Compound & Space group & Case & Functional & Remark & E$_b$(solute–vacancy), with E$_b$ > 0 for attraction [eV] \\
\hline
ruthenium aluminide (RuAl) & Pm-3m, No. 221 & gold diffusing by the vacancy mechanism, on Ru's site, paired with a vacancy of Ru & PBEsol on r2SCAN geometries & not checked against measurements & 0.19 \\